Simulation summary

| Crystal | Symmetry | System | Theory | Remark | Result |
|---|---|---|---|---|---|
| orthorhombic Pd₃Bi | #51 | r²SCAN geometry, cell setting with c < b < a | r2SCAN | - | ballistic conductance per area (across the (111) plane) 0.404 ×10¹⁵ S/m² |
| a-Al₂O₃ with a surface OH coverage of 7.2 per nm² | - | reaction O-H* + Si2H6 → O-SiH2(SiH3)* + H2, in-plane cell area 1.11 nm² | r2SCAN+rVV10 | not checked against measurements; includes a surface proton's move; one patch of a glass that a learned potential made; the slab has a lower form | reaction energy (from the separated reactants to the adsorbed products) -0.44 eV; reaction energy (from the separated reactants to the separated products) -0.35 eV; reaction energy (from the separated reactants to the separated products, with the surface annealed) -1.14 eV; desorption energy of the gaseous product 0.09 eV |
| isolated Zn⁰–Pd⁰ atom pair | - | lowest-lying state found, central collision (b = 0), energy in the centre-of-mass frame | scalar-relativistic MP2 | not checked against measurements | distance of closest approach (at 1000 eV) 0.615 Å |
| hcp Ru (10-11)[1-210] symmetrical tilt grain boundary containing Sc | - | replacing Ru, 1.52 solute atoms per nm² | PBEsol + Landauer transport | the same calculation in r2SCAN missed its lab check on pure metals' clean boundaries; may not be converged | specific resistance added to the clean boundary's 0.153 fΩ m²; specific resistance 0.436 fΩ m²; mean electron reflection probability 41.4 %; Landauer conductance per area 0.9480 ×10¹⁵ S/m² |